formula; case; functional; remark; lower bound on the magnitude of the transition-state imaginary frequency [1/cm]
a-SiO₂ surface, OH coverage 4.1 nm⁻²; etch step (*O)3Si(OH) + HF(g) + HF(g) → (*O)2SiF(OH) + *OH + HF(g) (HF breaking the Si-O back bond, with a second HF as the proton's relay), at a site where one Si atom starts bonded to O at 1.59, O at 1.61, O at 1.64, O at 1.65 Å, 1.45 nm² cell; r2SCAN+rVV10; "one patch of a glass that a learned potential made; one site of one small amorphous model; the saddle covers only part of the step; the surface is metastable, as it has a lower form"; 646